Formula & Case & Method & Remark & Shortest O-Al bond distance [Å] & Maximum O–Al bond length [Å] & Interatomic distance of the O-Hf bond (substrate to adsorbate) [Å] \\
\hline
hydroxylated α-Al$_{2}$O$_{3}$(1-102) (4.1 terminal OH/nm², 4.1 bridging OH/nm²) & surface O atom (bonded to 3 Al, and to Hf of the adsorbate; 1.3 Å below the adsorbate-free surface's top heavy atom) beside intact adsorbed HfCl4, surface concentration Γ = 0.82 nm⁻² & r²SCAN+rVV10 & a bond of the surface opens & 1.85 & 2.08 & 2.21 \\